DFT results

At the r2SCAN and r2SCAN+rVV10 level, Tl2CO3 [C2/m] shows an optical dielectric constant of 4.50, an ionic part of the relative permittivity of 11.5, an optical index n of 2.12, a birefringence Δn of 0.240, a normal-incidence reflectivity from ε_∞ of 0.129 and an electronic part of the polarisability (α_el) of 13.2 Å³ per formula unit. According to r2SCAN, CaZnP [C2/m, no. 12] (temperature: 600 K) has a phononic part of the thermal conductivity of 2.5 W/(m·K), an isotopically pure lattice thermal conductivity of 2.5 W/(m·K), a κ_ph with boundary scattering for 100 nm grains of 2.0 W/(m·K), a phononic thermal diffusivity of 1.3 mm²/s, a C_V/V of 1.93 MJ/(m³ K) and an anharmonic phonon line width in % of frequency (heat-capacity-weighted average) of 4.0. At the r2SCAN+rVV10 level, kesterite-type Cu2ZnGeTe4 shows a vibrational free energy F_vib at T = 50 K of 23 meV/atom, a vibrational free energy F_vib at T = 100 K of 17 meV/atom, a vibrational free energy F_vib at T = 200 K of -8 meV/atom, a vibrational free energy F_vib at T = 298 K of -44 meV/atom, a vibrational free energy F_vib at T = 600 K of -199 meV/atom and a vibrational free energy F_vib at T = 1000 K of -465 meV/atom. According to r2SCAN+U, NiSeO3 (nickel selenite) [Pnma, no. 62] (temperature: 600 K) has a median phonon MFP for thermal transport of 9.5 nm, a median group speed of heat-conducting phonon modes of 3.0 km s⁻¹ and a median relaxation time τ of the heat carriers of 2.9 ps. According to r2SCAN, TiFeP [Pnma] has an upper limit of the phonon spectrum of 428 1/cm, a ⟨ω_ph⟩ of 265 1/cm, a Debye temperature θ_D from the average phonon frequency of 508 K, a largest phonon band gap of 61 1/cm, a zero-point vibrational energy of 49.2 meV/atom and a mass-specific isochoric heat capacity at 298 K of 0.480 kJ/(kg K). According to r2SCAN, LiAgV2O4F4 [P2/c, no. 13] has a calculated energy band gap of 1.99 eV. At the r2SCAN level, Ti3GeN2 [P63/mmc, no. 194] shows a phonon cutoff energy of 72 meV. At the r2SCAN with spin–orbit coupling level, conduction-band electrons in Ba2CaP2 [P21/c, no. 14] shows a Seebeck coefficient at 900 K and a carrier concentration of 1e+18 cm⁻³ of -685 uV/K, a Seebeck coefficient at 900 K and a carrier concentration of 1e+19 cm⁻³ of -486 uV/K, a Seebeck coefficient at 900 K and a carrier concentration of 1e+20 cm⁻³ of -290 uV/K and a Seebeck coefficient at 900 K and a carrier concentration of 1e+21 cm⁻³ of -108 uV/K.